- clean GaN(10-10), surface N atom (bonded to 3 Ga, and to W of the adsorbate; 0.2 Å above the adsorbate-free surface's top heavy atom) beside the adsorbed product of the step WF6 → WF5* + F*, surface coverage 1.01 nm⁻²: r²SCAN+rVV10 (remark: the product may have lower forms) shortest N–Ga bond length 2.05 Å, longest N–Ga bond length 2.11 Å, d(N–W_ads) 1.91 Å